| Compound | Case | Method | Remark | Result |
|---|---|---|---|---|
| non-resonant production of the Y⁺/F⁻ ion pair by electron impact on gaseous YF | - | CCSD(T)//ωB97X-D3(BJ) | not checked against measurements; a ground state's spin is unsure | thermochemical threshold energy at 0 K 9.77 eV |
| one hydrogen atom introduced into the amorphous Ti₃₅Si₂₂N₄₃ structure | in one cell, at the highest saddle of the easiest endless path, with nearby atoms N 1.41, Ti 1.82, Ti 2.19 Å away, without zero-point energy | RPBE on rescaled r2SCAN geometries | not checked against measurements; for H in metallic glasses such barriers are mostly above the measured ones; a learned potential made the glass | activation energy of permeation (per atom, from H2 gas) 1.17 eV; activation energy of diffusion 1.51 eV |
| substitutional Nb on the Ga site at the 180° domain wall lying in the (213̄0) plane of wurtzite GaN | an IDB* with a kink every 2½ cells, whose step moves those kinks, charge +2, one defect per 87 Å² of wall | r2SCAN on r2SCAN+rVV10 geometries | not checked against measurements; uncorrected for its images' field, which can attract the wall | binding energy to the wall (positive if they attract) 0.198 eV; size of its energy difference between the two domains 0.000 eV |
| the gas-phase reaction PI2 → PI + I | - | PBE0-D3(BJ) | - | P-I distance to the leaving ligand in the reactant 2.412 Å; total Wiberg-Mayer bond order to the leaving ligand 1.15; relaxed force constant of the bond that breaks 181 N/m; Bader charge on the leaving ligand in the reactant -0.14 e; electronic dissociation energy to unrelaxed fragments 235 kJ/mol |
| reaction Mo(N(CH3)2)4* + H* → Mo(N(CH3)2)3* + HN(CH3)2* on Mo(110) precovered with 11.4 H per nm² | 1.75 nm² cell | optB88-vdW//rev-vdW-DF2 | the same calculation in rev-vdW-DF2 missed its lab check on clean surfaces' barriers | activation barrier from the separately adsorbed reactants 1.44 eV |
| (2×1) Si(001) with H termination everywhere else | band of the symmetric Ge-H stretch of GeH3 bonded to Ge (one mode per cell) at the reacting site before the step GeH3* → GeH* + H2(g) (at the two atoms of one dimer (Ge-GeH3 and Ge-H)), 2.4 nm² cell | PBEsol | - | mean length of the stretching bonds 1.536 Å |
| nitrogen incorporated in place of oxygen in an amorphous oxide of In, Ga and Zn in the atomic ratio 3:1:2 | at an O site originally bonded to Ga at 1.85 Å, Zn at 2.02 Å, Zn at 2.05 Å, In at 2.11 Å, Fermi level at the conduction band minimum, against ½N2 and ½O2 | HSE06 (relaxed in HSE06) | a learned potential made the glass; not checked against measurements, and a related check on crystals missed; one site in one model | formation energy (charge 0) 4.89 eV; formation energy (charge -1) 4.11 eV |
| benzene adsorbed on bare Cu(111) | coverage 1.14 per nm², intact | r2SCAN+rVV10 | - | deformation energy of the surface 0.03 eV; deformation energy of the adsorbate 0.01 eV; interaction energy of the deformed adsorbate and surface -0.83 eV; nonlocal dispersion term of the adsorption energy -0.52 eV |
| thermal ALD of TaSi2 on Si-terminated TaSi2(10-12) from Ta(N(CH3)2)5, then SiCl4, then H2 | doses: 10 Pa for 2 s then 100 Pa for 10 s then 100 Pa for 10 s, with 5 s purges | a mean-field microkinetic model on r2SCAN+rVV10//rev-vdW-DF2 (worse than guessing on published processes) | this model missed its lab check; the model has no sink for the precursor's carbon, so any that stays limits growth; saturation is unsure, as dense layers rebuild the surface; no growth of TaSi2, with solid Si3N4 favoured; that may be false, as this functional puts deposition too far uphill | net Si growth per cycle (300 °C) 0.00 atoms/nm²; net Ta growth per cycle (300 °C) 0.00 atoms/nm² |
| CuCl + HCl → CuHCl₂ (gas phase, oxidative addition) | - | transition-state theory with Eckart tunneling on r2SCAN-D4//ωB97X-D3(BJ) | the same calculation in ωB97M-V missed its lab check on rates; needs a change of spin, so may be far slower; may be far slower at low pressure; a path in another spin may be far faster | log10 of the rate constant in cm³ molecule⁻¹ s⁻¹ (100 °C, triplet path, high-pressure limit) -35.2; log10 of the rate constant in cm³ molecule⁻¹ s⁻¹ (200 °C, triplet path, high-pressure limit) -30.1; log10 of the rate constant in cm³ molecule⁻¹ s⁻¹ (300 °C, triplet path, high-pressure limit) -26.7; log10 of the rate constant in cm³ molecule⁻¹ s⁻¹ (400 °C, triplet path, high-pressure limit) -24.4 |
| Co(CH₃N(CH₂)CH₂CH₂N(CH₃)CH₃) adsorbed on Co/Si-terminated CoSi(100) | - | rev-vdW-DF2 | this method missed its lab check | formation energy (against Co(s), CH4(g), NH3(g) and H2(g)) 4.57 eV |
| amorphous In-Ga-Zn oxide (In:Ga:Zn = 1:3:2) | O atom (bonded to 2 Ga and 1 Zn at 1.85 to 1.98 Å), defect-free, quenched sample 3 | r2SCAN with semicore states | such values missed their lab check; a learned potential made the glass | quadrupole coupling C_Q of ¹⁷O 4.97 MHz |